Calculated properties

Cr substituting for Ga in zinc-blende GaN (F-43m) (3.7% Cr) was studied in mBEEF, where its total magnetic moment per cell equals 2.933 Bohr magnetons and its largest on-site spin moment equals 2.805 Bohr magnetons.
Within DFT-PBEsol, the Co_Mn defect in hexagonal RbMnI3 (No. 194) (1-in-6 replacement) is found to have a total magnetic moment per cell of 2 Bohr magnetons and a largest on-site spin moment of 4.249 Bohr magnetons.
The neutral Vac_Li defect in cubic Na2LiRhH6 (No. 225) (simulation box of 40 atoms) was studied in WC, where its total magnetic moment per cell equals 1 Bohr magnetons and its largest on-site spin moment equals 0.067 Bohr magnetons.
The Cd_Cu defect in delafossite LaCuO2 (dopant: Cd, 25%) was studied in DFT-r2SCAN, where its total magnetic moment per cell equals 1 Bohr magnetons and its largest on-site spin moment equals 0.144 Bohr magnetons.
Within r2SCAN+rVV10, the Co_C defect in cubic SiC2N4 (No. 224) (1-in-16 replacement) is found to have a total magnetic moment per cell of 1 Bohr magnetons and a largest on-site spin moment of 0.873 Bohr magnetons.
Within DFT-r2SCAN, the neutral Vac_Cs defect in monoclinic CsGaSe2 (No. 15) (simulation box of 32 atoms) (remark: doubtful) is found to have a total magnetic moment per cell of 0.000 Bohr magnetons and a largest on-site spin moment of 0.000 Bohr magnetons.
The Cd_Ta defect in M-type lutetium tantalate (dopant: Cd, 25%) was studied in DFT-PBEsol, where its total magnetic moment per cell equals 3 Bohr magnetons and its largest on-site spin moment equals 0.580 Bohr magnetons.
Within DFT-PBEsol, the Ru_Ga defect in β-gallium selenide (1-in-16 replacement) (remark: doubtful: the moment doesn't fit the electron count, so bands are partly filled on this k-mesh) is found to have a total magnetic moment per cell of 0.779 Bohr magnetons and a largest on-site spin moment of 0.569 Bohr magnetons.